## Nb5VW4(101) surface (P4/mmm), slab thickness = 6.3 Å
HISS results
E_vac − E_F: 3.7 eV